Calculated properties

compound; case; theory; remark; mean length of the stretching bonds [Å]
(110)-oriented silicon with hydrogen surface termination outside the reaction site; band of the symmetric Si-H stretch of SiH2 bonded to Cl and Si (one mode per cell) at the reacting site after the step SiH2Cl2(g) → SiH2Cl* + Cl* (at two bonded surface atoms (bare Si and bare Si)), cell area 1.3 nm²; DFT (PBEsol); the product may have lower forms; 1.497
(101) surface of α-cristobalite SiO2 with 4.9 Q³ silanols/nm²; band of the O-H stretch of weakly hydrogen-bonded OH bonded to Hf and Si (one mode per cell) at the reacting site after the step Hf-O-H* + HfCl4 → Hf-O-HfCl3* + HCl (earlier: HfCl4 binds at O-H and loses Cl as HCl, then H2O replaces the grafted group's Cl with OH, releasing HCl (three times)), cell area 1.6 nm²; DFT (PBEsol); the product may have lower forms; 0.990